formula & space group & system & method & remark & result \\
\hline
rhombohedral Ti₃MoC₄ & R3̄m, No. 166 & - & PET-MAD-S 1.6 (machine-learned potential) & - & elastic stiffness coefficient c44 184.3 GPa; ν (Hill average) 0.232; vL (polycrystal) 8.980 km/s; transverse sound velocity vt of the polycrystalline aggregate 5.307 km/s; θD^el 806.4 K \\
Cs4ZnCdSb2H2 & Pm & +0.5% uniaxial strain along [001] & DFT (PBEsol) & - & strain energy 0.017 meV per atom; uniaxial tensile stress (negative in compression) 0.058 GPa \\
tetragonal Y₅Ti₃N₈ & I4/mmm, No. 139 & C2/m chemical order, 58% hetero-pairs & HSE03 & doubtful: it includes the strain energy of another functional's geometry & energy per atom referenced to the R3̄m atomic arrangement 81.93 meV per atom \\
triclinic C₁₂H₁₆Cl₄N₂O₆Pt & P1̄, No. 2 & P = 4 GPa & r2SCAN+SOC & - & electron effective mass m* 1.55 m0 \\
orthorhombic Zr₃Co₃Zn₂Hg & Amm2, No. 38 & Amm2 chemical order, 33% hetero-pairs & PBEsol+DMFT & - & long-time d-shell moment in the paramagnet (maximum over sites) 0.304 Bohr magnetons; max. instantaneous d moment 1.433 Bohr magnetons; quasiparticle mass enhancement 1.306 \\
hexagonal TiPt₇ & P6̄m2, No. 187 & - & PET-OMat-S (machine-learned potential) & - & atomic volume 15.6 A^3/atom \\
tetragonal YTaGa & P4/nmm, No. 129 & - & PET-MAD-S 1.6 (machine-learned potential) & - & atomic volume 22.3 A^3/atom \\
BaCaSnBiO6 & F-43m & on the lattice of BaSrSnBiO6 & DFT (PBEsol) & - & near-Fermi-level density of states (DOS, window half-width ≈ 0.2 eV) 0.108 states/eV per atom \\
wurtzite InN & P6₃mc, No. 186 & - & DFT-LDA & - & lowest zone-centre optic mode frequency (negative when imaginary) 78.87 cm^-1 \\
NiAs-type IrSn & - & - & MACE-MPA-0 (machine-learned potential) & - & elastic stiffness coefficient c44 91.45 GPa; ν (Hill average) 0.352; vL (polycrystal) 4.320 km/s; transverse sound velocity vt of the polycrystalline aggregate 2.063 km/s; θD^el 254.7 K \\
orthorhombic MnFe₁₄Si & Cmmm, No. 65 & [100] axis strained uniaxially by +1.5% & DFT (PBEsol) & - & total magnetic moment per atom 1.83 μB per atom \\
tetragonal Co₂Pd₂Pt & I4mm, No. 107 & - & hybrid DFT (HSE06) & - & total magnetic moment per atom 0.97 μB per atom \\
monoclinic C₅H₈N₄O₄ & Cc, No. 9 & P = 4 GPa & MGGAC & - & hole eff. mass (directional harmonic avg.) 2.649 m0 \\
monoclinic HfSn₄S₈Se₂ & C2/m, No. 12 & -1.5% equibiaxial strain in (001) & r2SCAN+D3(BJ) & - & strain energy 3.110 meV per atom; ⟨σ∥⟩ (tension positive) -1.388 GPa \\
Ga2TeS & R3m & -3% uniaxial strain along [1-100] & rMGGAC & - & calculated Eg (direct) 1.683 eV \\
tetragonal TaV₂Ge₂ & P4/mbm, No. 127 & - & DFT (r2SCAN) & - & spectral reflectance at 589 nm 51.90 %; refractive index n (λ = 589 nm) 3.118; refractive index n (λ = 193 nm) 2.268; Im(ñ) at 193 nm 2.588 \\